Calculated properties

Q: What does r²SCAN give for the (100) facet of Br$_2$Cl$_4$Rb$_2$V (space group I4/mmm) (10.6 Å thick film)?
A: The surface energy is 0.1 J/m2.

Q: What does HISS give for the (010) surface of IrPtGe2 (space group P21/m) (7.4 Å film) (remark: doubtful: it includes the strain energy of another functional's geometry)?
A: The surface energy is 1.9 J/m2.

Task: estimate the WC result for the (100) surface of LaYBC2 (space group I4mm) (5.6 Å film) (remark: doubtful: it includes the strain energy of another functional's geometry).
Answer: surface energy 1.8 J/m2

Task: estimate the HSE result for the (100) facet of NiSi$_3$Sr (space group I4mm) (12.4 Å thick film) (remark: doubtful: it includes the strain energy of another functional's geometry).
Answer: surface energy 0.9 J/m2

Task: estimate the HSE result for the (010) facet of orthorhombic tungsten monophosphide (6.5 Å thick film) (remark: doubtful: it includes the strain energy of another functional's geometry).
Answer: surface energy 2.3 J/m2

Task: estimate the SOGGA result for the (101) facet of Al$_4$HfTi$_2$ (space group I4/mmm) (8.3 Å thick film).
Answer: surface energy 2.0 J/m2

Task: estimate the HSE12s result for the (11$\bar{2}$0) facet of BiPt$_2$Sn (space group P$\bar{6}$m2) (10.6 Å thick film) (remark: doubtful: it includes the strain energy of another functional's geometry).
Answer: surface energy 0.9 J/m2

Task: estimate the MACE-MPA-0 (machine-learned potential) result for the (100) facet of Cl$_2$Cs (space group I4/mmm) (9.4 Å thick film).
Answer: surface energy 0.2 J/m2

Q: What does PET-OMAD-S (machine-learned potential) give for the (101) surface of CaLa4Au5 (space group P4/mmm) (10.8 Å film)?
A: The surface energy is 1.0 J/m2.

Q: What does SevenNet-l3i5 (machine-learned potential) give for the (001) facet of Gd$_2$O$_5$Zr (space group Cmcm) (5.4 Å thick film)?
A: The surface energy is 1.1 J/m2.

Q: What does SevenNet-l3i5 (machine-learned potential) give for the (010) surface of HfZr3S6 (space group C2/m) (16.0 Å film)?
A: The surface energy is 0.5 J/m2.

Q: What does EAM (force field) give for the (010) facet of Ta$_4$W$_3$ (space group Cm) (8.0 Å thick film)?
A: The surface energy is 2.6 J/m2.